DFT results

Task: estimate the r2SCAN+D3(BJ) result for vacancy-ordered double perovskite Rb2TiCl6 in Fm-3m.
Answer: average high-frequency dielectric constant 3.228, long-wavelength index of refraction (isotropic average) 1.797 and n<sub>e</sub> − n<sub>o</sub> 0.000

Task: estimate the PBEsol result for CdHgZn<sub>2</sub>S<sub>4</sub> in I-42m, tetragonal (cell parameters taken from MgHgZn<sub>2</sub>S<sub>4</sub>) (remark: doubtful).
Answer: average high-frequency dielectric constant 7.096 and long-wavelength index of refraction (isotropic average) 2.664

Q: What does PBEsol give for Mg<sub>2</sub>Sb<sub>2</sub>Se<sub>3</sub>SI<sub>2</sub> in Cm, monoclinic?
A: The average high-frequency dielectric constant is 9.700 and the long-wavelength index of refraction (isotropic average) is 3.115.

Q: What does PBEsol give for Mg<sub>2</sub>Si<sub>2</sub>PSbAs<sub>2</sub> in C2, monoclinic ((001) plane strained biaxially by -1.5%) (remark: doubtful)?
A: The average high-frequency dielectric constant is 11.00 and the long-wavelength index of refraction (isotropic average) is 3.316.

Task: estimate the LDA result for Na<sub>2</sub>GeN<sub>2</sub> in I4/mmm, tetragonal (remark: doubtful).
Answer: average high-frequency dielectric constant 4.292 and long-wavelength index of refraction (isotropic average) 2.072

Task: estimate the AM05 result for Al<sub>3</sub>GaC<sub>2</sub>O<sub>2</sub> in Fmm2, orthorhombic (remark: doubtful).
Answer: average high-frequency dielectric constant 5.755 and long-wavelength index of refraction (isotropic average) 2.399

Task: estimate the PBEsol result for Ba<sub>5</sub>SnS<sub>6</sub> in C2/m, monoclinic.
Answer: average high-frequency dielectric constant 5.916 and long-wavelength index of refraction (isotropic average) 2.432

Q: What does PBEsol give for ScInZnSe3 in Cmcm (+2% biaxial strain in the (010) plane, other dimensions held) (remark: doubtful)?
A: The average high-frequency dielectric constant is 10.52 and the long-wavelength index of refraction (isotropic average) is 3.244.

Q: What does PBEsol give for Sr2PtO4 in Imma (remark: doubtful)?
A: The average high-frequency dielectric constant is 5.026, the directionally averaged lattice thermal conductivity κ<sub>L</sub> at 300 K is 6.240 W m⁻¹ K⁻¹, the Tr(κ<sub>L</sub>)/3 at 300 K with zero isotopic mass variance is 6.260 W m⁻¹ K⁻¹ and the long-wavelength index of refraction (isotropic average) is 2.242.

Q: What does SOGGA give for lithium metaborate (LiBO<sub>2</sub>) in I-42d, tetragonal?
A: The average high-frequency dielectric constant is 2.989, the long-wavelength index of refraction (isotropic average) is 1.729 and the n<sub>e</sub> − n<sub>o</sub> is 0.021.

Task: estimate the HLE16 result for Cd<sub>4</sub>Al<sub>3</sub>GaAs<sub>4</sub>O<sub>4</sub> in P1, triclinic (cell parameters taken from Mg<sub>4</sub>Al<sub>3</sub>GaAs<sub>4</sub>O<sub>4</sub>).
Answer: average high-frequency dielectric constant 6.570 and long-wavelength index of refraction (isotropic average) 2.563

Q: What does PBEsol give for SrSnO3 in Imma?
A: The average high-frequency dielectric constant is 4.469 and the long-wavelength index of refraction (isotropic average) is 2.114.